Calculated properties

Q: What does PBEsol give for a cluster of 5 Mn atoms on the clean β-Si₃N₄(0001) surface (unreacted with the surface) (remark: the same calculation in r2SCAN+rVV10 missed its lab check; an atom lies within the surface; the surface is metastable, as it has a lower form)?
A: The energy of the heaped or upright form relative to the flat-lying form is 1.44 eV.

Q: What does TASK give for V_Ga + H near the Al2SiO5/GaN(0001) interface (interface 1 (Al2SiO5 on Ga-polar GaN(0001)), 3.5 Å into the GaN) (remark: one site in one model; the same calculation in HSE06 missed its lab check)?
A: The energy of the -1/-2 transition level relative to the valence-band edge of GaN is 1.40 eV.